Simulation summary

Within DFT (r2SCAN), the hafnium aluminum oxide Hf2AlO (No. 194) (at the lattice parameters of Ti2AlO) is found to have a nearest-neighbor distance averaged over all atoms of 2.318 Å and a mean bond length between the Hf site and its 3 nearest neighbours of 2.194 Å.

VCr2 intermetallic (No. 227) was studied in DFT-PBEsol, where its D(E) averaged from about 0.4 eV below to about 0.4 eV above E_F equals 1.246 states/eV per atom and its maximum zone-centre phonon frequency ω_max of the modelled cell equals 474.6 cm-1.

Within hybrid DFT (HSE06), the neodymium gold zinc silicide Nd2AuZnSi2 (No. 187) is found to have a magnetic moment of 1.22 μB/atom.

Within mTASK, Ba5AsP7 (No. 8) (at the lattice parameters of Ca5AsP7) is found to have a computed bandgap energy of 1.18 eV.

GaAl6BN8 (No. 216) was studied in DFT-PBEsol, where its B_0 equals 211 GPa.

Within DFT (LDA), half-Heusler ScNiBi (No. 216) is found to have a computed E_g^dir of 1.170 eV.

the zirconium tin selenide ZrSn2Se6 (No. 12) was studied in HSE06+D3(BJ) (remark: doubtful), where its computed E_g^dir equals 0.867 eV.

Ta2Nb3 (Fmmm) was studied in r2SCAN+SOC, where its atomic volume equals 18.1 Å3/atom.

Within hybrid DFT (HSE06), TiAl5 intermetallic (No. 38) is found to have a computed bandgap energy of 0.00 eV.

HfSSe (No. 156) (under biaxial strain of -1.6% in the (0001) plane) was studied in PET-OMat-S+D3(BJ) (machine-learned potential) (remark: without LO-TO splitting), where its highest Γ-point phonon frequency equals 332 cm-1.

rutile HfO2 was studied in DFT-PBEsol, where its B_0 equals 229 GPa. When HfO2 (PbCl2 type, Pnma) is measured, the bulk modulus is 340 GPa.

Within rSCAN, Sc3Ru2Al intermetallic (No. 123) (remark: doubtful: it includes the strain energy of another functional's geometry) is found to have a formation energy from the elements of -0.64 eV atom⁻¹.